| crystal | symmetry | case | method | result |
|---|---|---|---|---|
| Sc4Ag2ZnGa | R-3m | (11-20) surface, 9.5 Å film | HSE06 | DOS within ~0.2 eV of EF 0.633 states/eV per atom |
| Sc2ZrO | P63/mmc | (10-10) surface plane, 13.6 Å thick film | r2SCAN+D3(BJ) | DOS within ~0.2 eV of EF 0.916 states/eV per atom |
| Y2FeCo3 | P63/mmc | (10-10) surface plane, 4.4 Å thick film | r²SCAN | DOS within ~0.2 eV of EF 0.865 states/eV per atom; electron spin polarization in an energy window around EF -53.79 %; highest spin moment of any atom 2.811 Bohr magnetons |
| PuNiC2 | Amm2 | (010) surface, 4.5 Å film | r²SCAN | DOS within ~0.2 eV of EF 0.687 states/eV per atom; electron spin polarization in an energy window around EF 82.35 %; highest spin moment of any atom 4.717 Bohr magnetons |